DFT results

When CdS (P63mc) is measured, the electron affinity is 4.5 eV. Calculations on the (11-20) surface of CdS in P63/mmc (15.3 Å film) with r²SCAN+D3(BJ) yield an electron affinity (EA) of 4.8 eV.